Simulation summary

zinc vanadium selenide ZnV<sub>4</sub>Se<sub>8</sub> (F-43m) by r²SCAN -> largest atomic moment 1.53 μB, magnetisation 0.26 T, lead of parallel spins over the best other order 16 meV per magnetic atom
MoBO3 (C2/c) by r²SCAN+U -> largest atomic moment 1.65 μB, magnetisation 0.00 T, lead of parallel spins over the best other order -406 meV per magnetic atom